Simulation summary

gas-phase dissociative ionization e⁻ + SnHMe → SnH + CH3⁺ + 2 e⁻ | ωB97M-V//ωB97X-D3(BJ) (remark: not checked against measurements) | thermochemical threshold at 0 K: 12.04 eV
the gas-phase ion-pair formation e⁻ + MnO(OH)2 → Mn(OH)2⁺ + O⁻ + e⁻ | r²SCAN-D4//ωB97X-D3(BJ) (remark: not checked against measurements) | thermochemical threshold at 0 K: 11.28 eV
the gas-phase ion-pair formation e⁻ + HfEtCl2 → HfEtCl⁺ (rearranged) + Cl⁻ + e⁻ | PBE0-D3(BJ)//ωB97X-D3(BJ) (remark: not checked against measurements) | thermochemical threshold at 0 K: 8.21 eV
the gas-phase dissociative electron attachment e⁻ + YS → Y + S⁻ | CCSD(T)//ωB97X-D3(BJ) (remark: not checked against measurements; an atom's spin-orbit lowering may be too small) | thermochemical threshold at 0 K: 3.23 eV
gas-phase dissociative ionization e⁻ + Rh(acac)(cod) → Rh(cod) + acac⁺ (rearranged) + 2 e⁻, acac: acetylacetonato, cod: 1,5-cyclooctadiene | ωB97M-V//ωB97X-D3(BJ) (remark: not checked against measurements) | thermochemical threshold at 0 K: 12.57 eV
gas-phase dissociative electron attachment e⁻ + Ni(vtms)(CO)2 → Ni(vtms)(CO)⁻ + CO, vtms: vinyltrimethylsilane | PBE0-D3(BJ)//ωB97X-D3(BJ) (remark: not checked against measurements; the double hybrid and the other functionals disagree) | thermochemical threshold at 0 K: 0.90 eV
gas-phase ion-pair process e⁻ + WF₂(OH) → WF₂⁺ + OH⁻ + e⁻ | PBE0-D3(BJ)//ωB97X-D3(BJ) (remark: not checked against measurements; a ground state's spin is unsure) | thermochemical threshold at 0 K: 11.29 eV
the gas-phase dissociative ionization e⁻ + HfMe → Hf⁺ + CH3 + 2 e⁻ | B2GP-PLYP-D3(BJ)//ωB97X-D3(BJ) (remark: not checked against measurements; an atom's spin-orbit lowering may be too small) | thermochemical threshold at 0 K: 9.43 eV